According to r²SCAN+rVV10 with HSE06 band edges, Mn on Ge's site in Ge4Se3S in P-1 (an ordered alloy, on the 2i site with 1 S + 2 Se neighbours at a mean 2.53 Å, in the growth that favours it most, with chemical potentials relative to the elements of -1.8 eV for Mn and 0 eV for Ge) (remark: not checked against measurements) has a formation energy at the VBM for charge state 0 of 0.88 eV and a defect formation enthalpy with the Fermi energy at midgap of 0.88 eV. At the hybrid DFT (HSE06) level, Mn on Al's site in luzonite Ga3AlAs4 in P-43m (an ordered alloy, with the pure elements as reservoirs) (remark: not converged with the cell's size; a hybrid suits this metal reservoir poorly; not checked against measurements) shows a formation energy at the VBM for charge state 0 of 1.12 eV.